Calculations on an O atom (neighbours Zn at 1.91 Å (which has 4 O), Zn at 1.97 Å (3 O), In at 2.04 Å (4 O); 2.39 Å from the defect) at an O vacancy (charge 0; the missing O was bonded to 2 In and 2 Zn; nearest metals Zn at 1.6 Å, Zn at 1.8 Å, In at 1.8 Å, In at 2.5 Å and Zn at 3.7 Å) in amorphous In-Ga-Zn oxide (In:Ga:Zn = 3:1:1) (1 eV broadening, energy scale calibrated to ZnO's measured peak) with r²SCAN with a full core hole (remark: such values missed their lab check; a learned potential made the glass) yield a photon energy at which the O K-edge absorption cross section first reaches 0.25 Mb of 530.59 eV, an O K-edge XAS centroid (528–548 eV) of 538.43 eV, a 1st peak energy in O K-XANES (of 2 peaks) of 532.1 eV and an O K-edge XAS peak position (peak 2 of 2) of 536.9 eV.

With r²SCAN + Landauer transport, we obtain for Ag at the Σ19 (116)[1-10] symmetric tilt grain boundary in bcc Mo (substituting for Mo, 1.63 solute atoms per nm²) (remark: this method missed its lab check on pure metals' clean boundaries; may not be converged) a solute-induced increase in specific grain boundary resistance of 0.041 fΩ m², an area-normalized resistance of 0.892 fΩ m², an average probability of electron reflection of 52.4 % and a Landauer conductance divided by cross-sectional area of 0.5875 ×10¹⁵ S/m².